HISS predicts that an O vacancy near the interface of amorphous HfO2 on amorphous Al2O3 (0.9 Å into the amorphous Al2O3 from interface 1, at a site bonded to 2 Al + 1 Hf) (remark: one site in one model; a metastable level in HSE06; the same calculation in HSE06 missed its lab check) has a transition level above valence band of amorphous HfO2 (+1/0) of 4.04 eV.